Calculated properties

According to DFT-HSE06, a (110)-oriented Sc₂AgGa surface [P4/mmm] (d_slab = 4.7 Å) has a mean density of states in a window of roughly ±0.2 eV centred on E_F of 0.582 states/eV per atom.